Calculations on magnesium in an interstitial position (Mg_{i}) in luzonite AlGa3As4 (P-43m) (chemically ordered alloy) with r2SCAN (remark: the guest may have taken a host atom's site) yield a distance from the Mg atom to its nearest neighbour, As (charge 0) of 2.43 Å.